| Formula | System | Functional | Remark | Largest antiparallel atomic moment, magnitude in the PAW sphere [μ_B] | Maximum local moment magnitude, PAW-sphere integrated [μ_B] |
|---|---|---|---|---|---|
| one CH4 molecule on free-standing graphene with a six-atom hole (one ring) | in its physisorption well | RPBE-D3(0) on r2SCAN+rVV10 geometries | the molecule can also react with the sheet | 0.53 | 0.53 |